When Mg substituting for Zr in a TiN(001)/monoclinic ZrO2(010)/TiN(001) stack carrying 5.5 extra O atoms per nm² (site in the monoclinic-phase ZrO2 film with 7 O bonds, 3.2 Å from the electrode's outermost plane at interface 1, 9.2×10¹³ cm⁻²) is calculated with DFT-PBEsol (remark: one site in one model; not checked against measurements), the formation energy at the electrode's Fermi level (against hcp Mg and hcp Zr) is 2.50 eV.

When an extra H atom at an interstitial site in a stack of monoclinic HfO2(001) between Ti3AlC(001) electrodes (interface #1, 1.8 Å from the electrode's outermost atomic layer, 7.5×10¹³/cm²) is calculated with DFT-PBEsol (remark: one site in one model; not checked against measurements), the formation energy with EF at the electrode Fermi level, relative to H2 molecules is -0.70 eV.

We ran DFT-HSE06 on F on O's site in a stack of monoclinic HfO2(010) between TiN(001) electrodes (d = 2.1 Å from the electrode's outermost plane, interface 1, 3 Hf + 1 Ti coordination, 9.4×10¹³ cm^-2) (remark: one site in one model; includes another atom's leaving its site; includes a wider rearrangement of the stack; not checked against measurements) and found that its E_f(EF,electrode) relative to molecular F2 and molecular O2 is -0.41 eV.

When interstitial O in a stack of amorphous SiO2 between W(110) electrodes with 1.8 more O per nm² (1.2 Å from the electrode's outer plane at interface 1, 8.8×10¹³ per cm²) is calculated with DFT-r2SCAN (remark: one site in one model; not checked against measurements), the formation energy with EF at the electrode Fermi level, relative to O2 molecules is -4.24 eV.

We ran DFT-r2SCAN on the Cl_O defect in a Mo(110)/m-HfO2(010)/Mo(110) MIM structure with 5.6 additional O atoms per nm² (site in the monoclinic-phase HfO2 film with 3 Hf bonds, 10.1 Å from the electrode's outermost plane at interface 1, 9.4×10¹³ cm⁻²) (remark: one site in one model; not checked against measurements) and found that its E_f(EF,electrode) relative to molecular Cl2 and molecular O2 is 5.10 eV.

We ran LAK on substitutional H at the O site in orthorhombic Hf0.5Zr0.5O2 between TiN(111) electrodes with an excess of 5.6 O per nm² (d = 1.9 Å from the electrode's outermost plane, interface 1, 2 Hf + 3 Ti coordination, 6.3×10¹³ cm^-2) (remark: one site in one model; not checked against measurements) and found that its E_f(EF,electrode) relative to molecular H2 and molecular O2 is 5.20 eV.

We ran DFT-r2SCAN on interstitial H in a stack of amorphous Al2O3 between TiN(001) electrodes with 5.2 more O per nm² (2.5 Å from the electrode's outer plane at interface 1, 8.6×10¹³ per cm²) (remark: one site in one model; not checked against measurements) and found that its formation energy with EF at the electrode Fermi level, relative to H2 molecules is -0.16 eV.

We ran DFT-PBEsol on interstitial N in a stack of orthorhombic Hf0.5Zr0.5O2 between W(001) electrodes with 6.0 more O per nm² (in the electrode's outer plane at interface 1, 7.5×10¹³ per cm²) (remark: one site in one model; not checked against measurements) and found that its formation energy with EF at the electrode Fermi level, relative to N2 molecules is -1.91 eV.

When oxygen vacancy in TaN(001)/a-HfO2/TaN(001) stack with 4.8 extra O atoms per nm² (within the amorphous HfO2 layer, d = 4.1 Å from the electrode's outermost plane, interface 1, 3 Hf neighbours, 8.0×10¹³ cm^-2) is calculated with DFT-HSE06 (remark: one site in one model; includes a wider rearrangement of the stack; not checked against measurements), the formation energy with EF at the electrode Fermi level, relative to O2 molecules is 5.45 eV, the energy cost of moving oxygen from this site into an existing nitrogen vacancy in the electrode (negative when favourable) is 3.91 eV and the ΔE(O: this site → nearer interface), negative if favorable is 2.25 eV.

When O vacancy in amorphous Al2O3 stack with Ru(0001) electrodes (within the amorphous Al2O3 layer, d = 7.5 Å from the electrode's outermost plane, interface 2, 3 Al neighbours, 10.5×10¹³ cm^-2) is calculated with DFT-HSE06 (remark: one site in one model; includes a wider rearrangement of the stack; run without spin; not checked against measurements), the formation energy with EF at the electrode Fermi level, relative to O2 molecules is 3.74 eV, the O scavenging energy, site to electrode interstitial (negative if favorable) is 4.84 eV and the ΔE(O: this site → nearer interface), negative if favorable is 0.75 eV.

We ran DFT-PBEsol on La_Al in the Mo(110)/a-Al2O3/Mo(110) stack with 6.2 excess O per nm² (2.4 Å off the electrode's outermost plane at interface 1, site: 5 O, 8.9×10¹³ per cm²) (remark: one site in one model; not checked against measurements) and found that its formation energy at the electrode's Fermi level (against double hcp La and fcc Al) is 0.25 eV.

We ran LAK on Cl on O's site in a stack of amorphous SiO2 between Ru(0001) electrodes with 1.1 more O per nm² (2.1 Å from the electrode's outer plane at interface 1, at a site bonded to 1 Ru + 1 Si, 10.5×10¹³ per cm²) (remark: one site in one model; the defect moves or rebonds away from this site; not checked against measurements) and found that its E_f(EF,electrode) relative to molecular Cl2 and molecular O2 is 1.16 eV.

We ran DFT-HSE06 on a V_O in an a-Al2O3 stack with W(110) electrodes on both sides and 6.2 excess O/nm² (d = 1.3 Å from the electrode's outermost plane, interface 1, 1 Al + 3 W coordination, 8.8×10¹³ cm^-2) (remark: one site in one model; includes a wider rearrangement of the stack; not checked against measurements) and found that its formation energy with EF at the electrode Fermi level, relative to O2 molecules is 3.94 eV, its O scavenging energy, site to electrode interstitial (negative if favorable) is 4.70 eV and its ΔE(O: this site → nearer interface), negative if favorable is -0.24 eV.

When Al on Hf's site in a stack of monoclinic HfO2(010) between Pt(111) electrodes (site in the monoclinic-phase HfO2 film with 7 O bonds, 3.1 Å from the electrode's outermost plane at interface 1, 9.4×10¹³ cm⁻²) is calculated with DFT-r2SCAN (remark: one site in one model; the defect moves or rebonds away from this site; not checked against measurements), the ΔHf at the electrode Fermi level vs. fcc Al and hcp Hf is 2.12 eV.

When extra H atom at an interstitial site in an Pt(111)/a-ZrO2/Pt(111) sandwich (7.8 Å from the outermost electrode plane at interface 2, in a-ZrO2, 9.9×10¹³ cm⁻²) is calculated with LAK (remark: one site in one model; includes a wider rearrangement of the stack; run without spin; only one void was searched; not checked against measurements), the formation energy with EF at the electrode Fermi level, relative to H2 molecules is -1.25 eV.

When O_C in a stack of (001)-oriented m-HfO2 between (001)-oriented TaC electrodes (d = 1.1 Å from the electrode's outermost plane, interface 1, 1 Hf + 5 Ta coordination, 7.5×10¹³ cm^-2) is calculated with DFT-HSE06 (remark: one site in one model; the defect moves or rebonds away from this site; includes another atom's leaving its site; includes a wider rearrangement of the stack; not checked against measurements), the formation energy at the electrode's Fermi level (against O2 molecules and graphite) is -3.43 eV.